{"compound": "β-LiSn", "space_group": "I41/amd", "method": "r2SCAN, for the best-conducting or the mean polarisation", "energy of the lowest-lying plasmon mode for the most conducting or the mean polarization [eV]": 13.08}
{"compound": "Lu2C2Te", "space_group": "C2/m", "method": "r2SCAN+rVV10, for the best-conducting or the mean polarisation", "energy of the lowest-lying plasmon mode for the most conducting or the mean polarization [eV]": 17.83}
{"compound": "SrAc2Te7", "space_group": "No. 65", "method": "r2SCAN+rVV10, for the best-conducting or the mean polarisation", "energy of the lowest-lying plasmon mode for the most conducting or the mean polarization [eV]": 2.38}
{"compound": "SrMgPd", "space_group": "No. 129", "system": "wavelength: 800, thickness: 10", "method": "PBEsol, for the best-conducting or the mean polarisation", "energy of the lowest-lying plasmon mode for the most conducting or the mean polarization [eV]": 6.45}
{"compound": "CaTaN2", "space_group": "P63/mmc", "method": "r2SCAN, for the best-conducting or the mean polarisation", "energy of the lowest-lying plasmon mode for the most conducting or the mean polarization [eV]": 1.95}
{"compound": "CaCu2Si", "space_group": "No. 194", "system": "wavelength: 555, thickness: 10", "method": "PBEsol, for the best-conducting or the mean polarisation", "remark": "above a zero of ε1 at 3.50 eV that is too damped to count", "energy of the lowest-lying plasmon mode for the most conducting or the mean polarization [eV]": 12.83}
{"compound": "LiTiNi2", "space_group": "No. 225", "method": "r2SCAN, for the best-conducting or the mean polarisation", "remark": "above a zero of ε1 at 1.50 eV that is too damped to count", "energy of the lowest-lying plasmon mode for the most conducting or the mean polarization [eV]": 9.66}
{"compound": "LiCuAl2", "space_group": "No. 225", "method": "r2SCAN, for the best-conducting or the mean polarisation", "remark": "above a zero of ε1 at 0.85 eV that is too damped to count", "energy of the lowest-lying plasmon mode for the most conducting or the mean polarization [eV]": 15.40}
{"compound": "YMg2Ni", "space_group": "No. 63", "method": "r2SCAN, for the best-conducting or the mean polarisation", "energy of the lowest-lying plasmon mode for the most conducting or the mean polarization [eV]": 12.47}
{"compound": "Ta2BSe2", "space_group": "No. 164", "system": "wavelength: 633, thickness: 10", "method": "PBE, for the best-conducting or the mean polarisation", "energy of the lowest-lying plasmon mode for the most conducting or the mean polarization [eV]": 19.75}
{"compound": "BaMgHgP", "space_group": "No. 129", "method": "r2SCAN+rVV10, for the best-conducting or the mean polarisation", "energy of the lowest-lying plasmon mode for the most conducting or the mean polarization [eV]": 10.95}
{"compound": "ThCoGa", "space_group": "No. 189", "method": "r2SCAN, for the best-conducting or the mean polarisation", "energy of the lowest-lying plasmon mode for the most conducting or the mean polarization [eV]": 15.09}
{"compound": "Na3SrNiGe", "space_group": "No. 164", "method": "r2SCAN, for the best-conducting or the mean polarisation", "energy of the lowest-lying plasmon mode for the most conducting or the mean polarization [eV]": 5.00}
{"compound": "Pd6Si2P", "space_group": "P-62m", "method": "r2SCAN, for the best-conducting or the mean polarisation", "energy of the lowest-lying plasmon mode for the most conducting or the mean polarization [eV]": 18.77}
{"compound": "ZrWTc2", "space_group": "Fm-3m", "method": "r2SCAN, for the best-conducting or the mean polarisation", "energy of the lowest-lying plasmon mode for the most conducting or the mean polarization [eV]": 11.02}
{"compound": "SrLaCu2O6", "space_group": "No. 225", "system": "wavelength: 633, thickness: 10", "method": "r2SCAN, for the best-conducting or the mean polarisation", "energy of the lowest-lying plasmon mode for the most conducting or the mean polarization [eV]": 3.75}
{"compound": "In2TeBr", "space_group": "No. 166", "method": "r2SCAN, for the best-conducting or the mean polarisation", "energy of the lowest-lying plasmon mode for the most conducting or the mean polarization [eV]": 1.33}
{"compound": "Li2InGa2", "space_group": "No. 166", "system": "wavelength: 250, thickness: 10", "method": "PBE, for the best-conducting or the mean polarisation", "energy of the lowest-lying plasmon mode for the most conducting or the mean polarization [eV]": 11.79}
{"compound": "NiSb2", "space_group": "No. 205", "method": "r2SCAN, for the best-conducting or the mean polarisation", "energy of the lowest-lying plasmon mode for the most conducting or the mean polarization [eV]": 17.06}
{"compound": "LiMgIn2", "space_group": "No. 139", "system": "wavelength: 300, thickness: 10", "method": "PBEsol, for the best-conducting or the mean polarisation", "energy of the lowest-lying plasmon mode for the most conducting or the mean polarization [eV]": 11.12}
{"compound": "Li2CaPd2", "space_group": "No. 139", "system": "wavelength: 633, thickness: 10", "method": "PBEsol, for the best-conducting or the mean polarisation", "energy of the lowest-lying plasmon mode for the most conducting or the mean polarization [eV]": 6.96}
{"compound": "Ta2CTe2", "space_group": "No. 164", "method": "r2SCAN+rVV10, for the best-conducting or the mean polarisation", "energy of the lowest-lying plasmon mode for the most conducting or the mean polarization [eV]": 20.26}
{"compound": "PtInAl", "space_group": "No. 166", "system": "wavelength: 633, thickness: 10", "method": "PBEsol, for the best-conducting or the mean polarisation", "remark": "above a zero of ε1 at 2.61 eV that is too damped to count", "energy of the lowest-lying plasmon mode for the most conducting or the mean polarization [eV]": 14.07}
{"compound": "Sr2ZnSiC6", "space_group": "P-6m2", "method": "r2SCAN, for the best-conducting or the mean polarisation", "energy of the lowest-lying plasmon mode for the most conducting or the mean polarization [eV]": 8.00}
{"compound": "LiZn2Ge", "space_group": "No. 225", "method": "r2SCAN, for the best-conducting or the mean polarisation", "energy of the lowest-lying plasmon mode for the most conducting or the mean polarization [eV]": 14.19}
{"compound": "Li2Pd2Bi", "space_group": "No. 166", "method": "r2SCAN, for the best-conducting or the mean polarisation", "energy of the lowest-lying plasmon mode for the most conducting or the mean polarization [eV]": 13.19}
{"compound": "SrIrGe3", "space_group": "No. 107", "system": "wavelength: 532, thickness: 10", "method": "PBEsol, for the best-conducting or the mean polarisation", "remark": "above a zero of ε1 at 1.10 eV that is too damped to count", "energy of the lowest-lying plasmon mode for the most conducting or the mean polarization [eV]": 15.41}
{"compound": "Y2MgZn2", "space_group": "No. 139", "method": "r2SCAN, for the best-conducting or the mean polarisation", "energy of the lowest-lying plasmon mode for the most conducting or the mean polarization [eV]": 12.07}
{"compound": "BaPd2Te2", "space_group": "I4/mmm", "system": "wavelength: 633, thickness: 10", "method": "PBE, for the best-conducting or the mean polarisation", "energy of the lowest-lying plasmon mode for the most conducting or the mean polarization [eV]": 1.58}
{"compound": "monoclinic Nb6C5", "space_group": "No. 12", "method": "r2SCAN, for the best-conducting or the mean polarisation", "remark": "above a zero of ε1 at 0.99 eV that is too damped to count", "energy of the lowest-lying plasmon mode for the most conducting or the mean polarization [eV]": 23.03}
{"compound": "Lu3ScS2Cl4", "space_group": "No. 156", "method": "r2SCAN+rVV10, for the best-conducting or the mean polarisation", "energy of the lowest-lying plasmon mode for the most conducting or the mean polarization [eV]": 3.31}
{"compound": "Dy4TiS6", "space_group": "No. 12", "method": "r2SCAN, for the best-conducting or the mean polarisation", "remark": "above a zero of ε1 at 0.80 eV that is too damped to count", "energy of the lowest-lying plasmon mode for the most conducting or the mean polarization [eV]": 2.23}